Mg2PdAl(0001) surface (space group P6_3/mmc), 12.9 Å film; r2SCAN; average nearest-neighbor distance ⟨d_NN⟩ 2.689 Å; slab thickness between the outermost nuclei 11.38 Å; shortest interatomic distance d_min 2.533 Å
La3Mn2N5 (space group Immm), (010) surface, 3.7 Å film; PBEsol (remark: not the ground state); average nearest-neighbor distance ⟨d_NN⟩ 2.011 Å; slab thickness between the outermost nuclei 3.110 Å; shortest interatomic distance d_min 1.791 Å
Pd6CuAl2(100) surface (space group Fmmm), 4.0 Å film; r2SCAN; average nearest-neighbor distance ⟨d_NN⟩ 2.496 Å; slab thickness between the outermost nuclei 2.186 Å; shortest interatomic distance d_min 2.481 Å
TaNb2Mo5(100) surface (space group I4/mmm), 6.7 Å film; r2SCAN; average nearest-neighbor distance ⟨d_NN⟩ 2.711 Å; slab thickness between the outermost nuclei 4.507 Å; shortest interatomic distance d_min 2.649 Å